## orthorhombic SmPdGa in Pnma, orthorhombic
r2SCAN results
resistivity times mean free path along worst axis: 26.7 ×10⁻¹⁶ Ω m²